DFT results

trigonal Ge7Si [No. 156], +3% (0001) biaxial strain; PBEsol; lowest optical phonon frequency at Γ (imaginary shown as negative): 48.33 cm-1
W2Se3Te [P3m1], +0.5% biaxial strain in the (0001) plane; PBE0@PBE; calculated E_g (direct): 2.318 eV
Ti3VO8 [Immm], -1% uniaxial strain along [010]; CHGNet 0.3.0 (machine-learned potential); mean atomic volume: 10.6 Å³ per atom
monoclinic InGa3Al2N6 [No. 8]; PBE (remark: doubtful: it includes the strain energy of another functional's geometry); ΔH_f: -0.65 eV per atom
trigonal CdHgSeTe [No. 156]; TPSS; mean atomic volume: 33.4 Å³ per atom
Cs2AuF4 [I4/mmm], -1.2% biaxial strain in the (001) plane; PET-MAD-S 1.6 (machine-learned potential); mean atomic volume: 21.5 Å³ per atom
hexagonal titanium dioxide (TiO2) [No. 180], at 6 gigapascals; HSEsol; calculated band gap E_g: 5.15 eV [lab value: TiO2 (phase not stated) at ambient pressure: band gap 3.2 eV (pure)]
monoclinic HfZrSe4 [No. 12]; PET-OMat-S+D3(BJ) (machine-learned potential); mean atomic volume: 24.3 Å³ per atom